First-principles data

compound & space group & functional & calculated largest energy gap near the Fermi level [eV] & calculated HOMO-LUMO gap [eV] \\
\hline
BiSrO3 & R3, No. 146 & SCAN0 & 3.751 & 3.751 \\